Simulation summary

We ran r2SCAN+rVV10 on 5-atom Co cluster supported on α-cristobalite SiO₂(101) with a single-silanol density of 4.9 nm⁻² (prior to any reaction with the substrate) (remark: this method missed its lab check; may include a change of the surface itself; rests on an intact structure that is metastable against reacting with the surface; the flat form isn't level) and found that its flat-lying to heaped or upright conversion energy is -0.75 eV.
We ran r2SCAN+rVV10 on a cluster of 4 Au atoms on Mo(110) precovered with 0.5 ML of O at threefold sites in a (2×1) pattern (prior to any reaction with the substrate) (remark: this method missed its lab check; a larger cell may hold a lower, longer shape) and found that its flat-lying to heaped or upright conversion energy is -1.07 eV.
When an adsorbed tungsten cluster of 6 atoms on clean IrO₂(110) (prior to any reaction with the substrate) is calculated with RPBE (remark: the same calculation in r2SCAN+rVV10 missed its lab check; may include a change of the surface itself; a larger cell may hold a lower, longer shape; rests on an intact structure that is metastable against reacting with the surface; the thin slab distorts), the flat-lying to heaped or upright conversion energy is -0.74 eV.
We ran PBEsol on a 4-atom Bi cluster on bare GaN(10-10) (unreacted with the surface) (remark: the same calculation in r2SCAN+rVV10 missed its lab check) and found that its flat-lying to heaped or upright conversion energy is 0.82 eV.